Simulation summary

aniline adsorbed on bare Si(111), with adatoms and rest atoms (2×2), molecular adsorption, coverage 0.65 nm⁻²; r2SCAN+rVV10 (remark: some Bader basins are ill defined); Bader net charge on the adsorbed molecule or its fragments: -1.04 e
α-phase Al₂O₃(0001) surface after hydroxylation, with an areal density of bridging OH of 15.3 nm⁻², reaction O-H* + MnCp2 → O-Mn(C5H5)* + CpH (first ligand exchange), surface cell area 1.37 nm²; RPBE//r2SCAN+rVV10 (remark: r2SCAN+rVV10 missed its lab check on barriers; a higher saddle may lie on the way; a spin crossing wasn't calculated; the saddle covers only a later part of the step); energy barrier measured from the adsorbed state: 1.82 eV; E_TS − E(separated reactants): 1.32 eV
(001) slab in vacuum with 6 cation layers cleaved from bulk α-PbO₂-type GeO₂ (space group Pbcn), indexing cell: 4.3 × 5.3 × 4.8 Å, adsorbates: none; r2SCAN+rVV10 (remark: not checked against measurements; the k-mesh can miss a band edge); bulk-referenced electron affinity (average of the two surfaces): 6.30 eV
non-crystalline In–Ga–Zn oxide with [In]:[Ga]:[Zn] = 1:1:4, In atom (bonded to 6 O at 2.13 to 2.34 Å), melt-quench model no. 5, without defects; r2SCAN with semicore states (remark: such values missed their lab check, which had only other elements; a learned potential made the glass); ¹¹⁵In C_Q: -114 MHz
an O vacancy near the interface of orthorhombic Hf0.5Zr0.5O2(100) on amorphous Al2O3, 2.3 Å into the amorphous Al2O3 from interface 1, total charge 0, reaction: the O vacancy + H2 → 2 H on its cations; HISS (remark: one path at one site in one model; not checked against measurements); E_IS relative to neutral site + H₂(g): 0.57 eV; transition-state energy relative to the isolated neutral site and gas-phase H₂: 1.53 eV; energy change from the isolated neutral site and gaseous H₂ to the final state: -0.74 eV
one adsorbed Os atom on the bare (10-10) surface of AlN; PBEsol (remark: the same calculation in r2SCAN+rVV10 missed its lab check on barriers; assumes that the spin changes freely along the path; functionals disagree on its spin); hopping barrier along the easiest diffusion direction: 0.497 eV; hopping diffusion barrier along the second easiest direction: 2.012 eV
c-BN, Siᵢ defect, defect charge +2, carrier-phonon scattering not included; r2SCAN + T-matrix and Boltzmann transport (remark: this method missed its lab check on dopants that give free carriers; the defect's scattering is probably a little low); defect density threshold for 10% suppression of κ_ph at T = 300 K: 1.8e+18 cm^-3; defect density threshold for 50% suppression of κ_ph at T = 300 K: 2.6e+19 cm^-3
non-crystalline In–Ga–Zn oxide with [In]:[Ga]:[Zn] = 1:2:1, O atom (bonded to 1 In, 2 Ga and 1 Zn; 2.84 Å from the defect) at an O vacancy holding one H (charge -1; as H on metal; the missing O was bonded to 1 In, 1 Ga and 1 Zn; nearest metals In at 1.6 Å, Zn at 1.9 Å, Ga at 2.1 Å, Ga at 3.1 Å and Ga at 3.3 Å); r2SCAN (remark: not checked against measurements; a learned potential made the glass; it may ionize in a larger cell; metals trap two of the electrons, and in HSE06 such forms are almost never as stable as charge +1; includes a lasting rearrangement of the glass; without the cell's charged background, about 0.2 eV higher per unit of positive charge; with the core hole its sign may differ); initial-state contribution to the O 1s binding energy shift from the average over O atoms in the defect-free film: 0.43 eV; defect-induced initial-state shift in the O 1s binding energy of the same atom: 0.15 eV